Simulation summary

indium gallium zinc oxide (No. 160), Fe_In center, ordered structure, charge state +2, 3 unpaired electrons by PBEsol (remark: its small supercell probably lowers the symmetry) → nearest-neighbor Fe–O distance (2 O atoms) 1.90 Å, k_stretch(Fe–O) for the 2 nearest O atoms 4.1 eV/Å², interatomic distance r(Fe–O) to the 3rd closest O atom 1.91 Å, Fe–O bond-stretching force constant k (3rd closest O atom) 3.4 eV/Å², Fe–O distance (4th to 5th nearest O atoms) 1.93 Å, Fe–O stretching force constant for the 4th to 5th nearest O atoms 2.5 eV/Å²